Within r2SCAN+rVV10, a surface O atom (bonded to Hf, and to Mo of the adsorbate; accepting an H bond from O; 0.3 Å above the adsorbate-free surface's top heavy atom; one of 2 alike) beside the adsorbed product of the step O-H* + O-MoO2Cl* → (O)2MoO2* + HCl (earlier: MoO2Cl2 binds at O-H and loses Cl as HCl) on hydroxylated (-111) surface of monoclinic HfO2 with 2.3 terminal and 2.3 bridging OH groups per nm² (coverage 0.76 per nm²) (remark: the product may have lower forms) is found to have a bond length O-Hf of 2.14 Å, a bond length O-Mo (to the adsorbate) of 1.83 Å and a hydrogen-bond length from H to its acceptor (accepted from O) of 2.04 Å.